HSE06 ΔSCF on r2SCAN+rVV10 geometries run on clean amorphous InGaZnO4 surface, surface Zn atom (bonded to 3 O, and to N of the adsorbate; 1.5 Å below the adsorbate-free surface's top heavy atom) beside intact adsorbed SiMe3(NMe2), coverage 0.86 per nm² (remark: its lab check passed, but had no case like this; one small patch, and a learned potential made the glass; its calibration, in a metal, may not carry over) finished: Zn 2p3/2 binding energy (referenced to the vacuum level of the adsorbate-free surface, calibrated to one measured line) = 1027.48 eV
PBEsol ΔSCF on r2SCAN+rVV10 geometries run on hydroxylated wz-ZnO(0001) (5.6 μ-OH nm⁻²), surface Zn atom (bonded to 5 O; 1.2 Å below the adsorbate-free surface's top heavy atom; one of 2 alike) beside reacted H2S (split into SH (on Zn) and H (on O)), coverage 0.92 per nm² (remark: its lab check passed, but had no case like this; the slab has an unscreened polarization field; the slab's own field lowers the top's lines by roughly 0.2 eV against the substrate's; its calibration, in a metal, may not carry over; other products may be lower) finished: Zn 2p3/2 binding energy (referenced to the vacuum level of the adsorbate-free surface, calibrated to one measured line) = 1024.25 eV